With r²SCAN+rVV10, we obtain for the reaction N-H* + N-AlMe(OiPr)* → (N)2Al(OiPr)* + CH4 (later ligand exchange; following N-H* + AlMe2(OiPr) → N-AlMe(OiPr)* + CH4; the grafted Al is bonded to one N and two NH2 of the surface) on β-phase Si3N4(0001) at coverages of 6.0 NH2 nm⁻² and 6.0 NH nm⁻² (periodic cell with a 1.50 nm² cross section) an E_HOMO − E_vac of the slab before the reaction step of -4.58 eV and a position of the initial slab's lowest empty electronic state relative to E_vac of -0.76 eV.
With r²SCAN+rVV10, we obtain for the etch step (*Si)(*SiH)SiH2 → the surface without it + SiH2(g) (SiH2 leaving; once the site has reacted with 1 H2) on H-terminated Si(110) (one H per surface Si atom) (periodic slab with a lateral area of 1.25 nm²) (remark: its k-points omit Γ, so the gap may be too wide) an E_HOMO − E_vac of the slab before reaction of -5.32 eV, a lowest unoccupied orbital energy of the initial slab on the absolute vacuum scale of -3.25 eV, a slab HOMO energy vs. vacuum after reaction, with any gas-phase product removed of -5.33 eV and a vacuum-aligned lowest unoccupied level of the product slab, free of gaseous products of -3.47 eV.
With r²SCAN+rVV10, we obtain for the etch step *Al + *OH + HF(g) + H2O(g) → *Al-F + H2O(g) + H2O(g) (HF turning OH into H2O, with H2O as the proton's relay) on AlN(10-10), with one OH on each top Al and one H on each top N (0.93 nm² cell) (remark: the surface is metastable, as it has a lower form) an E_HOMO − E_vac of the slab before reaction of -6.95 eV, a lowest unoccupied orbital energy of the initial slab on the absolute vacuum scale of -1.85 eV and a change in outward dipole moment per cell from the initial surface to the transition state of 0.27 e Å.
Calculations on the reaction O-H* + SiH3Cl → O-SiH3* + HCl (first ligand exchange) on non-crystalline SiO2 bearing 4.1 surface OH groups per nm² (periodic cell with a 1.45 nm² cross section) with r²SCAN+rVV10 (remark: one patch of a glass that a learned potential made) yield an E_HOMO − E_vac of the slab before the reaction step of -8.14 eV, a position of the initial slab's lowest empty electronic state relative to E_vac of -1.94 eV and a change in outward dipole moment per cell from the initial surface to the transition state of -0.30 e Å.
With r²SCAN+rVV10, we obtain for the reaction O-H* + ZnEt2 → O-ZnEt* + C2H6 (first ligand exchange) on hydroxylated α-Al2O3(0001) slab carrying 5.1 terminal OH and 5.1 bridging OH groups per square nanometre (periodic cell with a 1.37 nm² cross section) an E_HOMO − E_vac of the slab before the reaction step of -7.48 eV, a position of the initial slab's lowest empty electronic state relative to E_vac of -1.76 eV and a change in outward dipole moment per cell from the initial surface to the transition state of 0.37 e Å.
With r²SCAN+rVV10, we obtain for the etch step PF3(g) → F (on 1 Ge) + PF2 (on 1 Ge) (PF3 breaking its P-F bond) on bare Ge(111), with adatoms and rest atoms (2×2) (periodic slab with a lateral area of 1.66 nm²) (remark: its k-points omit Γ, so the gap may be too wide) an E_HOMO − E_vac of the slab before reaction of -4.79 eV and a lowest unoccupied orbital energy of the initial slab on the absolute vacuum scale of -4.20 eV.